First-principles data

HfCl₄ on clean anatase TiO₂(101) (coverage 0.86 per nm², intact) was studied in rev-vdW-DF2//r2SCAN+rVV10 (remark: not checked against measurements), where its binding energy to the surface (negative if bound) equals -2.09 eV.
AlN in the flat-layer P6_3/mmc-type hexagonal structure (planarity imposed), 16.7% of cation sites occupied by In (stress-free, one quasi-random Al40In8N48 cell) was studied in LDA (remark: not checked against measurements), where its lattice constant a equals 3.340 angstrom and its lattice parameter c equals 4.292 angstrom.
The reaction Si3H8(g) → SiH(SiH3)2* + H* (dissociative adsorption) at the two atoms of one dimer (bare Ge and bare Ge) on otherwise hydrogen-terminated Si(001) 2x1 surface (2.36 nm² cell) was studied in r2SCAN+rVV10, where its R(Si-Ge) in the transition-state geometry, new bond equals 2.91 angstrom, its R(H-Ge) in the transition-state geometry, new bond equals 1.69 angstrom, its TS bond length of the Si–H bond that is cleaved equals 1.73 angstrom and its lower bound on the imaginary frequency of the transition state equals 117 cm⁻¹.
Within PBEsol + SOC + Landauer transport, the Σ25 (710)[001] symmetric tilt grain boundary in bcc W (remark: the same calculation in r2SCAN missed its lab check) is found to have a resistance–area product (RA) of 0.802 fΩ m², a mean probability of electron backscattering at the interface of 39.5 % and an area-normalised Landauer conductance, G/A of 0.4925 ×10¹⁵ S/m².